## polar orthorhombic (Pca21) ZrO2 with Ga on 6.25% of the cation sites and compensating vacancies on 1.56% of the O sites, stress-free, one quasi-random Zr30Ga2O63 cell
r²SCAN+rVV10 results
remark: not checked against measurements
lattice constant a: 5.261 Å
cell parameter b: 5.051 Å
unit-cell parameter c: 5.078 Å

## β-Si3N4 (space group No. 176), Au at an interstitial site, energetically preferred configuration in each charge state
DD-r²SCAN results
remark: the supercell may bias an open shell's anisotropy; not checked against measurements
lowest eigenvalue of the elastic dipole tensor in charge state 0 (positive for lattice expansion): 4.6 eV
intermediate eigenvalue of the elastic dipole tensor in charge state 0 (positive for lattice expansion): 11.0 eV
largest eigenvalue of the defect force-dipole tensor at charge 0 (positive when the defect expands the lattice): 11.0 eV

## (100) silicon with a 2×1 dimer reconstruction and every dimer atom singly H-terminated, etch step (*O)(*Si)(*SiH)SiH + HCl(g) → (*Si)(*SiH)SiHCl + *OH (HCl breaking the Si-O back bond; O inserted in one of its back bonds), cell area 1.18 nm²
r²SCAN+rVV10 results
remark: not checked against measurements
binding energy of the reactant to the surface (negative if bound): -0.30 eV
product energy relative to the separated reactants: 0.52 eV

## reduced-density amorphous InGaZnO4 (ρ = 5.24 g cm⁻³), O atom (bonded to 2 In, 1 Ga and 1 Zn at 1.82 to 2.53 Å), melt-quench model no. 8, without defects
r²SCAN with semicore states results
remark: such values missed their lab check; a learned potential made the glass
¹⁷O quadrupolar coupling constant C_Q: -2.03 MHz

## MgO(100) surface, no adsorbates or surface termination groups, reaction SiMe3(NMe2) → SiMe3* + NMe2* (dissociative adsorption), 1.41 nm² supercell
HSE06-D3(BJ)//r²SCAN+rVV10 results
remark: r2SCAN+rVV10 missed its lab check on barriers; the saddle covers only part of the step
Ea (relative to the adsorbed state): 1.26 eV
apparent activation energy (TS relative to the separated reactants): 0.13 eV
activation energy of the reverse reaction starting from an intermediate: 0.31 eV
max(Ej − Ei) over all states i and later states j of the reaction path: 1.26 eV

## trivalent silicon defect bonded to three oxygen atoms near the boundary between nitrided SiO2 and (001) silicon, 5.8 Å into the amorphous SiO2 from interface 1, total charge 0, reaction: Si• + H2 → Si-H + H
r²SCAN+rVV10 results
remark: one path at one site in one model; the same calculation in HSE06 missed its lab check
forward activation energy: 0.38 eV
ETS − EFS: 0.20 eV
reaction energy: 0.18 eV

## vacant Si site on the (11-20) surface of R-3m-phase CaSi2 with mixed Ca/Si termination, most stable rearrangement of the surface atoms found with 1×1 periodicity
GGA-PBEsol results
remark: the same calculation in r2SCAN missed its lab check on pure metals' adatoms; may include the magnetism of the slab's underside; this form of the face wouldn't be stable in equilibrium; the path runs obliquely to this direction
barrier height for migration along the [1-10] direction: 1.69 eV
ΔEf + ΔEm for diffusive transport along [1-10], stoichiometric crystal at 300 °C: 1.91 eV
Em⊥, migration barrier perpendicular to the [1-10] direction: 1.69 eV
diffusion activation energy normal to [1-10], including the defect formation energy, for the stoichiometric crystal at 300 °C: 1.91 eV

## In-terminated InP(001)/Al2O3 heterostructure, mean line of the regular Al atoms inside the amorphous Al2O3 in a stack
HSE06 ΔSCF results
remark: one small model of the interface
Al 2p XPS binding energy from the valence-band edge of InP, calibrated with one measured peak: 73.42 eV

## freestanding ZrO2 membrane with (011) faces and 8 cation layers, derived from the polar oIII polymorph (Pca2_1), c as the polar axis, 1×2 slab, 1 O²⁻ removed from the negative side and placed on the positive side in each 76 Å² cell
r²SCAN+rVV10 results
remark: not checked against measurements
(d_7,8 − d_bulk)/d_bulk for cation planes numbered from the +P face: -9.9 %

## single-layer ZrSe2 stacked on polar single-layer Ga2Se3 with the α-In2Se3 structure, 1×1 ZrSe2 on the tetrahedral side of a 1×1 polar layer strained to match, P toward ZrSe2
HSE06 on r²SCAN+rVV10 geometries results
remark: not checked against measurements
calculated electronic band gap: 0.36 eV

## bare W(110), MoOF4 adsorbed on a full inhibitor layer of bis(dimethylamino)dimethylsilane (bound by SiMe2(NMe2)2 → SiC4H12N* + C2H6N*; 1.3 per nm²), less one molecule per cell,, 1.48 nm² cell
transition-state theory on r²SCAN+rVV10 results
remark: not checked against measurements; with estimated vibrations
Arrhenius activation energy Ea,des for desorption of the intact molecule, T = 400 °C: 4.53 eV
log10 of the desorption prefactor of the molecularly adsorbed species in s⁻¹ at 400 °C: 18.5
log10(k_des/s⁻¹) for molecular desorption at 250 °C: -25.2
log10(k_des/s⁻¹) for molecular desorption at 400 °C: -15.4
log10(k_des/s⁻¹) for molecular desorption at 550 °C: -9.3

## gas-phase DEA channel SnH3(CH=CH2) + e⁻ → C2H3⁻ + SnH3
r²SCAN-D4//ωB97X-D3(BJ) results
remark: not checked against measurements
thermochemical threshold Eth(0 K): 2.48 eV

## [Ga(C3H3NS)(H2O)5]3+ cation in aqueous media, octahedral, singlet, ligand bound by 1 ring N; ligand, in any protonation state: thiazole
ωB97M-V/SMD//B3LYP-D4 with no outer waters results
HOMO energy: -10.218 eV
LUMO level (possibly a diffuse orbital): 0.122 eV
implicit solvation energy: -1822.2 kJ mol⁻¹
molecular dipole moment referenced to the center of mass: 16.72 D

## anatase TiO2, Fe substituting for Ti, energetically preferred configuration in each charge state
r2SCAN meta-GGA results
remark: not checked against measurements
Ω_rel for q = -2 with EF at the valence-band maximum: 2.2 Å³
relaxation volume in charge state -2 with the Fermi level at the conduction band minimum: 3.3 Å³

## uncovered (111) face of CoSi2 with a terminal silicon–cobalt–silicon trilayer, surface Si atom (bonded to 3 Co and 2 Si, and to C of the adsorbate; 0.1 Å below the adsorbate-free surface's top heavy atom; one of 2 alike) beside intact adsorbed C2H4, 0.91 nm⁻² coverage
RPBE ΔSCF on r²SCAN+rVV10 geometries results
remark: its lab check passed, but had no case like this
Si 2p3/2 core-level binding energy (CLBE, Fermi-level reference, aligned to one measured peak): 99.21 eV
Si 2p3/2 core-level shift with respect to the substrate line: -0.29 eV

## 3C-SiC (space group No. 216), Au substituting for C
DD-RSH-CAM results
d_min(Au–Si), q = +3: 2.32 Å
Au displacement from the ideal lattice site, charge state +3: 0.01 Å
d_min(Au–Si), q = +2: 2.30 Å
Au displacement from the ideal lattice site, charge state +2: 0.13 Å
d_min(Au–Si), q = +1: 2.30 Å
Au displacement from the ideal lattice site, charge state +1: 0.29 Å

## Cu3Sn (space group No. 194)
LAK results
remark: not checked against measurements
specific Sharvin conductance, (0001) plane: 0.712 ×10¹⁵ S/m²
specific Sharvin conductance, (10-10) plane: 0.746 ×10¹⁵ S/m²
specific Sharvin conductance, (11-20) plane: 0.767 ×10¹⁵ S/m²
specific Sharvin conductance, (10-11) plane: 0.774 ×10¹⁵ S/m²
direction-averaged specific Sharvin conductance: 0.763 ×10¹⁵ S/m²

## the gas-phase dissociation SnCl2(C2H4) → SnCl2 + C2H4
r²SCAN-D4//ωB97X-D3(BJ) results
remark: not checked against measurements
0 K bond dissociation energy: 0.36 eV

## a-In–Ga–Zn–O with cation ratio In:Ga:Zn = 2:1:2, O atom (neighbours Zn at 2.01 Å (which has 4 O), Zn at 2.03 Å (4 O), In at 2.14 Å (5 O), In at 2.31 Å (4 O); 2.43 Å from the defect) at an O vacancy (charge 0; the missing O was bonded to 3 In and 1 Ga; nearest metals Ga at 1.6 Å, In at 1.9 Å, In at 2.4 Å, In at 2.4 Å and Ga at 3.5 Å)
LAK with a full core hole on r²SCAN geometries results
remark: such values missed their lab check; a learned potential made the glass
O K-edge absorption onset shift relative to the same atom without the defect: 0.00 eV
shift in the center of gravity of the O K-edge absorption relative to the same atom without the defect: -0.21 eV

## gaseous CH2NHMe⁻, singlet, anion of: methylaminomethyl radical
ωB97X-D3(BJ) results
remark: more diffuse functions might bind the anion more; the ion is at best metastable
minimum bond length d_min(C–H): 1.098 Å
maximum bond length d_max(C–H): 1.110 Å
minimum bond length d_min(C–N): 1.446 Å
maximum bond length d_max(C–N): 1.511 Å
N–H bond length: 1.013 Å

## reaction of MoCl5(g) with 5 SiH(CH3)3(g) to give Mo(s), 5 SiCl(CH3)3(g) and 5/2 H2(g)
optB88-vdW//rev-vdW-DF2 results
remark: this method missed its lab check, putting depositions too far uphill
reaction energy (electronic): -4.26 eV
reaction free energy at 200 °C with each gas at 1 bar: -4.92 eV
reaction free energy at 300 °C with each gas at 1 bar: -5.04 eV
reaction free energy at 400 °C with each gas at 1 bar: -5.17 eV

## Al3Zr (space group No. 139), tI16 (D0_23) structure, exact stoichiometry
RPBE + transition-state theory with r²SCAN vibrations results
remark: the same calculation in r2SCAN missed its lab check on diffusion in compounds; may not be converged with the cell's size; a lower path may exist
diffusion activation energy Q of Zr in the c direction at 300 °C (net atomic transport, not tracer): 4.88 eV
log10 D_Zr (cm²/s) at 100 °C, ∥ c, net transport, not tracer: -65.3
log10 D_Zr (cm²/s) at 300 °C, ∥ c, net transport, not tracer: -42.3
log10 D_Zr (cm²/s) at 400 °C, ∥ c, net transport, not tracer: -35.9

## gas-phase ion-pair formation e⁻ + SiH2(NHtBu) → SiH2⁻ + NHtBu⁺ (rearranged) + e⁻
B2GP-PLYP-D3(BJ)//ωB97X-D3(BJ) results
remark: not checked against measurements
thermochemical threshold Eth(0 K): 7.19 eV

## the gas-phase ligand exchange Ir(acac)(CO)2 + BCl3 → IrCl(CO)2 + BCl2OC(CH3)(CHC(CH3)(O)), acac: acetylacetonate
ωB97M-V//ωB97X-D3(BJ) results
remark: not checked against measurements
298 K enthalpy of the transition structure for elementary step 1 of 2 on the singlet PES relative to infinitely separated reactants: -12.1 kJ mol⁻¹

## reaction Ru(CF3C(O)CC(CF3)O)(hfac)(CO)2* → Ru(hfac)(CO)2* + CF3C(O)CC(CF3)O* on Ru(0001), hfac: hexafluoroacetylacetonate
optB88-vdW//rev-vdW-DF2 results
remark: the same calculation in rev-vdW-DF2 missed its lab check; close to its periodic image, so may depend on the cell's size
activation barrier relative to the adsorbed reactant: 0.86 eV

## a single Ru adatom on Ag(100)
transition-state theory on PBEsol with r²SCAN+rVV10's prefactor results
remark: the same calculation in r2SCAN+rVV10 missed its lab check on barriers
site-to-site jump frequency per path along the easiest direction at 25 °C: 4.5e-05 s⁻¹
site-to-site jump frequency per path along the easiest direction at 100 °C: 0.12 s⁻¹
site-to-site jump frequency per path along the easiest direction at 250 °C: 890 s⁻¹
site-to-site jump frequency per path along the easiest direction at 400 °C: 130000 s⁻¹

## GaN, native N interstitial, charge 0, spin 1/2, about Cs symmetry, nucleus: N with 1 N at 1.34 Å and 2 Ga at 1.88 to 1.90 Å, part of the defect and with the most spin
PBEsol on HSE06 geometries results
a_iso(¹⁴N): 15.3 MHz
axial part b of the ¹⁴N hyperfine interaction (A∥ = a_iso + 2b): 28.0 MHz
e²Qq/h (¹⁴N): -2.61 MHz
spin density integrated over the atom's Voronoi cell: 0.552 electrons

## β-Ga2O3, F substituting for O, O site, CN = 3, incl. 2 Ga_oct, q = +1, N_def = 1×10^20 cm^-3, free-carrier scattering omitted
PBEsol (partly with r²SCAN force constants) + T-matrix and Boltzmann transport results
remark: the same calculation in r2SCAN missed its lab check on dopants that give free carriers; the defect's scattering is probably a little low
mode-averaged phonon-defect scattering rate at ν = 1.5 THz: 0.62 ns⁻¹
mode-averaged phonon-defect scattering rate at ν = 2 THz: 2.7 ns⁻¹
mode-averaged phonon-defect scattering rate at ν = 3 THz: 18 ns⁻¹
mode-averaged phonon-defect scattering rate at ν = 4 THz: 29 ns⁻¹
mode-averaged phonon-defect scattering rate at ν = 6 THz: 51 ns⁻¹

## amorphous SiO2 with 4.1 OH per 100 Å² of surface, reaction [C8H11O2Si]* + Ru(tmm)(CO)3 → [C8H11O2Si]Ru(tmm)(CO)2* + CO (Ru(tmm)(CO)3 = tricarbonyl(trimethylenemethane)ruthenium) at a full inhibitor layer of trimethoxy(phenyl)silane (bound by SiPh(OMe)3 + H* → SiC8H11O2* + CH4O; 2.1 per nm²), less one molecule per cell,, surface cell area 1.45 nm²
r²SCAN+rVV10 results
remark: an unconfirmed saddle; one patch of a glass that a learned potential made; the reference layer relaxed to a lower form; the slab has a lower form
length of the reacting Ru–O bond in the transition-state structure: 2.78 Å
length of the reacting Ru–C bond in the transition-state structure: 2.79 Å

## ligand dissociation Co(CH3N(CH2)CH2CH2N(CH3)CH3)* → Co* + CH3N(CH2)CH2CH2N(CH3)CH3* on the mixed Al/Co-terminated (110) face of CoAl
harmonic transition-state theory on r²SCAN+rVV10//rev-vdW-DF2 results
remark: the same calculation in rev-vdW-DF2 missed its lab check on barriers; the energy of spin polarization is rev-vdW-DF2's; the program warned about an electronic state; DFT didn't follow the whole path; the saddle is mainly another motion than the bond's breaking; the slab's lower magnetic state isn't used
log₁₀ of the forward rate constant kf (s⁻¹) at 200 °C: -5.2
log₁₀ of the forward rate constant kf (s⁻¹) at 300 °C: -1.9
log₁₀ of the forward rate constant kf (s⁻¹) at 400 °C: 0.4
log₁₀(k_−1/s⁻¹), reverse step, per site with θ = 1 for each reacting adsorbate, T = 300 °C: 3.1

## amorphous Al2O3 with 7.2 OH per 100 Å² of surface, reaction O-H* + MoCl5 → O-MoCl4* + HCl at a full inhibitor layer of CF3C2H4SH (bound by CF3C2H4SH + OH* → C3H4SF3* + H2O; 2.7 per nm²), surface cell area 1.11 nm²
r²SCAN+rVV10 results
remark: not checked against measurements; an unconfirmed saddle; one patch of a glass that a learned potential made; other bonds change too; the slab has a lower form
apparent barrier (transition state vs. separated reactants): 0.21 eV
activation energy Ea referenced to the adsorbed state: 2.06 eV
transition-state destabilization by the inhibitor (positive if raised), inhibited minus uninhibited surface at their respective best sites: 1.52 eV

## an O vacancy near the interface of amorphous SiO2 on amorphous InGaZnO4, 0.8 Å into the amorphous InGaZnO4 from interface 1, at a site bonded to 1 Ga + 1 In + 1 Si
HISS results
remark: one site in one model; shallow levels aren't counted; a lower structure may be missing
thermodynamically stable charge state for all Fermi levels in the gap of amorphous InGaZnO4: 2 e